Simulation summary

hexagonal CrSe (chromium(II) selenide) (P6<sub>3</sub>/mmc) / MS0 / net moment 2.0 μB/atom
CoB4O7 (Cmcm), spins alternating (001) planes / r²SCANh / net moment 0.0 μB/atom
monoclinic Fe<sub>4</sub>B<sub>3</sub> (C2/c), sheared by +4.5% between the [001] and [010] axes / r²SCAN+rVV10 / net moment 1.1 μB/atom
cubic CrIr<sub>7</sub> (Fm-3m), (111) in-plane biaxial strain of -1.5% / LDA / net moment 0.1 μB/atom